First-principles data

* rhombohedral ordered Zr0.2Ti0.8N (R-3m), (10-10)-plane biaxial strain: +1.6%: LAK near-Fermi-level density of states (DOS, window half-width ≈ 0.2 eV) 0.434 states/eV per atom, energy difference ΔE with respect to the unstrained lattice 9.378 meV/atom, mean in-plane normal stress in the tension-positive convention 8.405 GPa
* tetragonal PtNiAl2 (P4/mmm), shear strain of +2.25% between the [010] and [001] directions: DFT-PBE near-Fermi-level density of states (DOS, window half-width ≈ 0.2 eV) 0.383 states/eV per atom, average electron speed at the Fermi level 7.545 10⁵ m/s
* W2BSi (P-6m2), on the lattice of W2CSi: DFT-PBE near-Fermi-level density of states (DOS, window half-width ≈ 0.2 eV) 0.677 states/eV per atom, average electron speed at the Fermi level 3.635 10⁵ m/s
* tetragonal ZrCuSi2 (P4/nmm): DFT-PBE near-Fermi-level density of states (DOS, window half-width ≈ 0.2 eV) 0.411 states/eV per atom
* rhombohedral CaZrPd4Bi2 (R-3m), at 8 gigapascals: DFT (LDA) near-Fermi-level density of states (DOS, window half-width ≈ 0.2 eV) 0.270 states/eV per atom
* Ti3PdSi4 (Pm), +2% biaxial strain in the (001) plane: PBEsol+SOC near-Fermi-level density of states (DOS, window half-width ≈ 0.2 eV) 0.675 states/eV per atom
* tetragonal Pr2VCrO6 (P4/mmm): TPSS near-Fermi-level density of states (DOS, window half-width ≈ 0.2 eV) 0.632 states/eV per atom, spin polarisation near the Fermi level 95.81 %, maximum spin magnetic moment on a single atom 2.612 Bohr magnetons
* cubic Y3GaP4 (Pm-3m), at the lattice parameters of Y3InP4: WC (remark: doubtful) near-Fermi-level density of states (DOS, window half-width ≈ 0.2 eV) 0.304 states/eV per atom